Calculated properties

## monoclinic SnSiC [Cm]
HSE06 hybrid DFT results
lowest Γ-point phonon frequency excluding acoustic modes (imaginary reported as negative): 79.63 cm^-1